Simulation summary

Crystal; Space group; System; Theory; Result; measured
Hf4C2AsS; P-6m2, No. 187; uniaxial ε_[0001] = +1%, ε_⊥ = 0; DFT-PBEsol; "DOS near E_F (about ±0.2 eV) 0.323 states/eV per atom; elastic strain energy 1.370 meV/atom; uniaxial normal stress (compression negative) 3.199 GPa"; -
CaSiCl6; Fm-3m; -; DFT-HSE06; calculated minimum direct band gap 3.759 eV; -
LiZn2GaS4; I-42m, No. 121; (100) in-plane biaxial strain of -0.8%; WC; calculated band-gap energy 2.57 eV; -
beta-cristobalite-type GeO2; I-42d, No. 122; -; DFT-HSE06; "calculated density 3.497 g/cm³; ⟨d_NN⟩ 1.740 angstrom; a 5.120 angstrom; length of lattice vector c 7.579 angstrom; mean Ge-site bond distance (CN = 4) 1.740 angstrom"; GeO2 (phase not stated): density 4.28 g/cm³
Ni3In; P63/mmc, No. 194; -; DFT-PBEsol; "DOS near E_F (about ±0.2 eV) 1.124 states/eV per atom; electron spin polarization in an energy window around E_F -39.28 %; isotropic shear modulus μ (Hill approximation) 63.85 GPa; Young's modulus (Voigt–Reuss–Hill average) 170.8 GPa; elastic tensor component C11 250.9 GPa; elastic tensor component C12 138.6 GPa"; -
TiNi2Zn; P4/mmm, No. 123; -; r²SCAN+rVV10; enthalpy of formation -0.35 eV per atom; -
MgY2Te4; R-3m, No. 166; -; optB88-vdW; atomic volume 32.4 Å³/atom; -
SrCd2Sn2; P21/m, No. 11; -; DFT-PBEsol; "DOS near E_F (about ±0.2 eV) 0.213 states/eV per atom; isotropic shear modulus μ (Hill approximation) 19.12 GPa; Young's modulus (Voigt–Reuss–Hill average) 50.57 GPa; Hill-averaged Poisson ratio 0.323; isotropic aggregate V_P 3.308 km/s; transverse sound velocity v_t of the polycrystalline aggregate 1.693 km/s"; -